Calculated properties

According to r2SCAN+rVV10, the reaction GeH4(g) → GeH3* + H* (dissociative adsorption) at the two atoms of one dimer (bare Si and bare Si) on clean Si(001)-2×1 at an in-plane strain of +1.5% (2.44 nm² cell) has an interatomic distance of the newly created Ge-Si bond in the reaction product of 2.39 Å and an interatomic distance of the newly created H-Si bond in the reaction product of 1.49 Å.

According to r2SCAN+rVV10, the reaction Ge2H6(g) → GeH3* + GeH3* (dissociative adsorption) at the two atoms of one dimer (bare Si and bare Si) on H-passivated Si(001)-2×1, except at the reaction site, with a single subsurface Ge atom just below that site (2.36 nm² cell) has a newly formed Ge-Si bond length in the product (shorter of two) of 2.37 Å and a Ge–Si bond distance in the final state (FS) for the longer of the two new bonds of 2.37 Å.